compound & space group & case & theory & remark & result & observed \\
\hline
ordered LiCdP$_{0.5}$Sb$_{0.5}$ & R3m, No. 160 & - & r²SCAN & - & wavenumber of the lowest-lying optical phonon at the Brillouin zone centre (negative if imaginary) 50.26 cm^-1 & - \\
Sr$_2$HfS$_4$ & Pbam, No. 55 & - & r²SCAN & - & wavenumber of the lowest-lying optical phonon at the Brillouin zone centre (negative if imaginary) 19.33 cm^-1; mean high-frequency relative permittivity 5.388; zero-frequency electronic refractive index (directional average) 2.321 & - \\
BAl$_4$AsSb$_4$ & R3m, No. 160 & - & PBEsol & - & wavenumber of the lowest-lying optical phonon at the Brillouin zone centre (negative if imaginary) 35.82 cm^-1 & - \\
Pb$_2$Sn$_2$HgSe$_5$ & Cm, No. 8 & in the Pb$_2$Sn$_2$HgS$_5$ lattice & PBEsol & - & wavenumber of the lowest-lying optical phonon at the Brillouin zone centre (negative if imaginary) 30.31 cm^-1 & - \\
lonsdaleite-type Sn & - & - & r²SCAN & metallic, and in good metals electrons carry most of the heat; the lattice part leaves out scattering by electrons, so may be too high & wavenumber of the lowest-lying optical phonon at the Brillouin zone centre (negative if imaginary) 30.69 cm^-1; directionally averaged lattice thermal conductivity κ$_L$ at room temperature 19.19 W/m·K; κ$_{ph}$(300 K) perpendicular to the c axis 19.84 W/m·K; lattice thermal conductivity in the c direction at room temperature 17.89 W/m·K; isotropic average of the lattice thermal conductivity tensor at room temperature in the absence of isotopic disorder 20.34 W/m·K & Sn (I41/amd): thermal conductivity 67 W/(m K) (273 K), thermal conductivity 0.743 W/(cm K), or 74.3 W/(m K) (in the basal plane, 298.2 K); Sn (β (white tin), I41/amd): thermal conductivity 0.527 W/(cm K) (single crystal, along c, 273.2 K) \\
V$_2$Se$_3$ & R$\bar{3}$c, No. 167 & - & r²SCAN & not the ground state; doubtful & wavenumber of the lowest-lying optical phonon at the Brillouin zone centre (negative if imaginary) 90.42 cm^-1 & - \\
Sc$_2$S$_3$ & C2/m, No. 12 & - & LDA & - & wavenumber of the lowest-lying optical phonon at the Brillouin zone centre (negative if imaginary) 83.89 cm^-1 & - \\
InGa6As5Sb2 & Imm2 & at 1.5 GPa & PBEsol & - & wavenumber of the lowest-lying optical phonon at the Brillouin zone centre (negative if imaginary) 28.79 cm^-1 & - \\
NbVW & P$\bar{3}$m1, No. 164 & strained +5.4% in shear between [0001] and [1$\bar{1}$00] & HSE06 & - & wavenumber of the lowest-lying optical phonon at the Brillouin zone centre (negative if imaginary) 130.1 cm^-1 & - \\
NbTi$_3$C$_2$Si$_2$ & Pmm2, No. 25 & - & SevenNet-l3i5 (machine-learned potential) & - & wavenumber of the lowest-lying optical phonon at the Brillouin zone centre (negative if imaginary) 92.63 cm^-1 & - \\
chalcopyrite AgInS2 & I-42d & -1% uniaxial strain along [100] & r²SCAN & - & wavenumber of the lowest-lying optical phonon at the Brillouin zone centre (negative if imaginary) 30.89 cm^-1 & - \\
ordered Cd$_{0.875}$Zn$_{0.125}$Se & P3m1, No. 156 & - & PET-MAD-S 1.6 (machine-learned potential) & - & wavenumber of the lowest-lying optical phonon at the Brillouin zone centre (negative if imaginary) 18.14 cm^-1; directionally averaged lattice thermal conductivity κ$_L$ at room temperature 4.423 W/m·K; κ$_{ph}$(300 K) perpendicular to the c axis 4.507 W/m·K; lattice thermal conductivity in the c direction at room temperature 4.256 W/m·K; isotropic average of the lattice thermal conductivity tensor at room temperature in the absence of isotopic disorder 4.493 W/m·K & - \\
Sr$_2$PtH$_4$ & I4/mmm, No. 139 & (001) in-plane biaxial strain of -2% & vdW-DF3-opt1 & - & wavenumber of the lowest-lying optical phonon at the Brillouin zone centre (negative if imaginary) 92.40 cm^-1 & - \\
ordered Mg$_2$Sn$_{0.5}$Ge$_{0.5}$O$_4$ & P3m1, No. 156 & - & r²SCAN & - & wavenumber of the lowest-lying optical phonon at the Brillouin zone centre (negative if imaginary) 89.87 cm^-1; mean high-frequency relative permittivity 3.170; zero-frequency electronic refractive index (directional average) 1.780; birefringence (n$_e$ − n$_o$) 0.081 & - \\
TiTa$_4$ & R$\bar{3}$m, No. 166 & - & HISS & - & wavenumber of the lowest-lying optical phonon at the Brillouin zone centre (negative if imaginary) 67.50 cm^-1 & - \\
ordered Cd$_{0.25}$Hg$_{0.5}$Zn$_{0.25}$Te & P$\bar{4}$m2, No. 115 & (110) in-plane biaxial strain of -1% & GAM & - & wavenumber of the lowest-lying optical phonon at the Brillouin zone centre (negative if imaginary) 20.97 cm^-1 & - \\
CeLiGe & P6$_3$/mmc, No. 194 & - & GAM & doubtful & wavenumber of the lowest-lying optical phonon at the Brillouin zone centre (negative if imaginary) 65.89 cm^-1 & - \\
Ga4Te2SeS & R3m & - & r2SCAN+D3(BJ) & - & wavenumber of the lowest-lying optical phonon at the Brillouin zone centre (negative if imaginary) 18.88 cm^-1 & - \\
CsK$_2$OCl & P4/mbm, No. 127 & - & r²SCAN & - & wavenumber of the lowest-lying optical phonon at the Brillouin zone centre (negative if imaginary) 17.58 cm^-1 & - \\
CuCdAs & P63mc & on the lattice of CuZnAs & HSE06 & - & wavenumber of the lowest-lying optical phonon at the Brillouin zone centre (negative if imaginary) -30.07 cm^-1 & - \\
Mg$_3$V$_2$O$_8$ & Cmce, No. 64 & - & PBEsol & - & wavenumber of the lowest-lying optical phonon at the Brillouin zone centre (negative if imaginary) 136.2 cm^-1; mean high-frequency relative permittivity 3.799; zero-frequency electronic refractive index (directional average) 1.949 & - \\
cubic BaSi$_2$ & - & - & PBEsol+D3 & - & wavenumber of the lowest-lying optical phonon at the Brillouin zone centre (negative if imaginary) 56.76 cm^-1 & - \\
Sr$_6$SnO$_8$ & Fm$\bar{3}$m, No. 225 & - & PET-OMAD-S (machine-learned potential) & - & wavenumber of the lowest-lying optical phonon at the Brillouin zone centre (negative if imaginary) 70.61 cm^-1; directionally averaged lattice thermal conductivity κ$_L$ at room temperature 4.605 W/m·K; isotropic average of the lattice thermal conductivity tensor at room temperature in the absence of isotopic disorder 4.621 W/m·K & - \\
AlAsSiSe & P3m1 & - & LDA & - & wavenumber of the lowest-lying optical phonon at the Brillouin zone centre (negative if imaginary) 64.32 cm^-1 & - \\